DFT results

CdInGaSiO₆ (R3) by DFT (PBEsol) → elastic stiffness coefficient c44 54.28 GPa, max. Γ phonon freq. (computed cell) 698.1 cm^-1, enthalpy of mixing ΔH_mix from the R3 end members CdIn₂SiO₆ and CdGa₂SiO₆ -21.04 meV per atom, Poisson's ratio (Voigt–Reuss–Hill average) 0.335, longitudinal wave speed cL in a polycrystal 6.558 km/s, transverse wave speed cT in a polycrystalline solid 3.267 km/s
I₄BrF₃ (Imm2) by r2SCAN+D3(BJ) → average bond length from F to its 2 closest atoms 2.190 angstrom
strontium copper oxide SrCu₂O₂ (I4₁/amd) by DFT (PBEsol) → average volume per atom 14 Å^3/atom
Ti-Au compound Ti₂Au (I4/mmm) by EAM (force field) (remark: doubtful: it relaxed to a cell whose proportions differ from the given one's by over 8%) → bulk elastic modulus 110 GPa
Ge₇Sn₉ (P3m1) by DFT (r2SCAN) → formation energy 0.1 eV per atom
Hf₂CSn (R-3m) by DFT (PBEsol) → phonon resistivity ρph perpendicular to c at room temperature 16.65 μΩ·cm, phonon-limited resistivity along the c axis at room temperature 53.90 μΩ·cm, electron-phonon coupling constant λ 0.494, electron mean free path at room temperature 6.131 nm
Mg₂Zn₄S₅Se (P3m1) by DFT (r2SCAN) → minimum optical phonon frequency ω_min at the Γ point (imaginary modes negative) 37.55 cm^-1, direction-averaged optical dielectric constant 4.963, long-wavelength index of refraction (isotropic average) 2.228, birefringence (ne − no) -0.032
Ca₂Ag₂SeTeF₂ (P4mm) by hybrid DFT (HSE06) → calculated minimum direct band gap 1.795 eV
Sn₃S₂Se₄ (P3m1) by r2SCAN+rVV10 → average volume per atom 25 Å^3/atom
yttrium scandium aluminum nitride YSc₂AlN₄ (R-3m) by DFT (LDA) → average volume per atom 11 Å^3/atom
BaSrPt2Ga2Sn4 (Amm2) by hybrid DFT (HSE06) (remark: without LO-TO splitting) → ω_max(Γ) 204 cm^-1
gold tin lead antimonide Au₄SnPbSb₄ (C2/m) by DFT (PBEsol) → average bond length from Sn to its 6 closest atoms 2.837 angstrom, average bond length from Pb to its 6 closest atoms 2.918 angstrom